{"formula": "ZnCaBa", "sg": "P4/mmm", "xc": "r2SCAN+SOC", "cell volume per atom [Å³ per atom]": 36.7}
{"formula": "InRuBa₂O₆", "sg": "Fm3̄m", "case": "+1.5% (111) biaxial strain", "xc": "HSE06 hybrid DFT", "remark": "not the ground state", "net spin moment [μB/atom]": 0.30}